{"formula": "SrPb2O3", "sg": "Pnma", "case": "(001) surface", "xc": "DFT (r2SCAN)", "ionization energy [eV]": 4.66}
{"formula": "LaIn3I6", "sg": "No. 14", "case": "(001) slab", "xc": "r2SCAN+rVV10", "ionization energy [eV]": 5.89}
{"formula": "La3BeInS7", "sg": "P63", "case": "(10-10) surface", "xc": "DFT (r2SCAN)", "ionization energy [eV]": 5.35}
{"formula": "BaHf4N6", "sg": "P21/m", "case": "(001) surface", "xc": "DFT (r2SCAN)", "ionization energy [eV]": 1.31}
{"formula": "Cd11V(CN2)12", "sg": "No. 12", "case": "(33-1) slab", "xc": "DFT (r2SCAN)", "ionization energy [eV]": 3.57}
{"formula": "K2Nb3F9", "sg": "No. 2", "case": "(001) slab", "xc": "DFT (r2SCAN)", "ionization energy [eV]": 3.95}
{"formula": "β-YF3", "case": "(011) slab", "xc": "DFT (r2SCAN)", "ionization energy [eV]": 8.21}
{"formula": "Sr4SnAs4", "sg": "No. 218", "case": "(110) slab", "xc": "r2SCAN+rVV10", "ionization energy [eV]": 3.23}